DFT results

At the HSE06 level, TlInSeBr6 (I-4, tetragonal) shows a highest zone-centre vibration of the computed cell of 210.9 cm⁻¹.
At the r²SCAN+D4 level, AlIn3N4 (P-43m, cubic) shows a highest zone-centre vibration of the computed cell of 653.4 cm⁻¹ and an energy of mixing from AlN and InN in the F-43m structure of 37.07 meV/atom.
At the PBEsol level, Zn5CdSe6 (P31m, trigonal) shows a highest zone-centre vibration of the computed cell of 225.8 cm⁻¹ and an energy of mixing from CdSe and ZnSe in the P63mc structure of 4.368 meV/atom.
At the PET-MAD-S 1.6 (machine-learned potential) level, AgAuCuSbSe4 (I-4, tetragonal) shows a highest zone-centre vibration of the computed cell of 193.3 cm⁻¹ and an energy of mixing from Ag2CuSbSe4 and Au2CuSbSe4 in the I-42m structure of 2.475 meV/atom.
According to PBEsol, Ca2SnS3 (C2/c, monoclinic) (on the lattice of Sr2SnS3) has a highest zone-centre vibration of the computed cell of 219.0 cm⁻¹.
According to PBEsol, MgZn7Si4 (P-43m, cubic) has a highest zone-centre vibration of the computed cell of 349.5 cm⁻¹ and an energy of mixing from Mg2Si and Zn2Si in the Fm-3m structure of 6.729 meV/atom.
At the r2SCAN level, Ra4TeSeF4 (Cmmm, orthorhombic) shows a highest zone-centre vibration of the computed cell of 270.9 cm⁻¹ and an energy of mixing from Ra2TeF2 and Ra2SeF2 in the I4/mmm structure of 9.487 meV/atom.
At the PBEsol level, FrKBr2 (R-3m) shows a highest zone-centre vibration of the computed cell of 113.8 cm⁻¹.
At the r2SCAN level, BaTe3 (P-42_1m, tetragonal) shows a highest zone-centre vibration of the computed cell of 167.8 cm⁻¹.
According to r²SCAN+D3(BJ), HfMoWO8 (P3m1, trigonal) has a highest zone-centre vibration of the computed cell of 1050 cm⁻¹.
According to PBEsol, Li3As (Fm-3m, cubic) has a highest zone-centre vibration of the computed cell of 383.8 cm⁻¹.
At the r²SCAN+D3(BJ) level, BiS2 (P2_1, monoclinic) shows a highest zone-centre vibration of the computed cell of 493.1 cm⁻¹.
According to PET-OMat-S (machine-learned potential), SrAlO3 (Pm-3m, cubic) has a highest zone-centre vibration of the computed cell of 687.6 cm⁻¹.
At the r2SCAN level, GeSn2Te3 (C2/m, monoclinic) shows a highest zone-centre vibration of the computed cell of 144.7 cm⁻¹.
According to HSE06, Li4Ba2Ca2Sb3As (Cm, monoclinic) has a highest zone-centre vibration of the computed cell of 395.0 cm⁻¹ and an energy of mixing from Li2BaCaAs2 and Li2BaCaSb2 in the P-3m1 structure of 10.74 meV/atom.
At the HSE06 level, YIn3O6 (R3, rhombohedral) shows a highest zone-centre vibration of the computed cell of 611.7 cm⁻¹ and an energy of mixing from In2O3 and Y2O3 in the R-3c structure of 11.25 meV/atom.